Simulation summary

Calculations on Y2Tc2O7 (Fd-3m) with r²SCAN yield a magnetization M of 0.0 μB per atom.
Calculations on ZnCN2 (R-3m) with r²SCAN yield a bulk modulus B_0 of 124 GPa.
With HSE, we obtain for MnZn2As2 (Pmmn) an atomic volume of 21 Å³/atom.
Calculations on β1-K2ThF6 with r2SCAN+rVV10 yield an E_f of -3.9 eV per atom.
Calculations on CaNb2N4 (Pc) with r2SCAN+rVV10 yield an atomic volume of 14 Å³/atom.
With r2SCANh, we obtain for AgZn2InS4 (I-4) an atomic volume of 22 Å³/atom.
Calculations on Be4UN4 (I4/m) with the free ion's multiplets yield a free-ion μ_eff of the f ion at 300 K of 3.7 μ_B.
With r²SCAN, we obtain for Rb4NaYO4 (I222) a magnetization M of 0.0 μB per atom.
Calculations on KVMoF6 (Pmmm) with r2SCAN+rVV10 yield a computed E_g (direct) of 1.34 eV.
Calculations on LaTh2H6 (P-3m1) with r2SCAN+rVV10 yield a computed bandgap of 0.0 eV.
With r²SCAN, we obtain for LaFe3CoB4 (Pc) an E_f of -0.3 eV per atom.
Calculations on KBr2F (P4/mmm) with r2SCAN+rVV10 yield an atomic volume of 27 Å³/atom.
Calculations on NpPtBi (F-43m) with r²SCAN yield a mass density of 13.49 g cm⁻³, a formation energy ΔE_cp relative to the most competing phases of -144 meV per atom, a crystal binding energy relative to isolated atoms of 5.02 eV per atom and a total density of states (TDOS) at E_F of 0.03 per eV per atom.
Calculations on V3BC (P21/m) with r²SCAN yield an atomic volume of 10 Å³/atom.
Calculations on RbFe2F7 (P-62m) with r2SCAN+U yield an atomic volume of 46 Å³/atom.
With r²SCAN, we obtain for Sc2FeIr4SiB2 (P4/mbm) an atomic volume of 12 Å³/atom.